Simulation summary

crystal	symmetry	functional	atomic volume [Å3/atom]
HfNbZr₂S₈	C222	PBE	22.7